With r²SCAN, we obtain for substitutional F on the C site at the C-core 90° Shockley partial in SiC [F-43m, No. 216] (Burgers vector 1/6⟨112⟩, line along ⟨110⟩, glide plane (111), core structure: glide set, with the double-period reconstruction, one defect per 12.3 Å of line) (remark: an electronic state is unsure) a nearest-neighbor distance of F at the dislocation core, charge state +1 of 1.80 Å, a Löwdin Q(F), core site, charge state +1 of -0.40 e, a core-centre distance of the minimum-energy site, charge +1 of 0.4 Å and an excess Voronoi volume of its most stable site in the clean dislocation core, for charge state +1 of -4.4 %.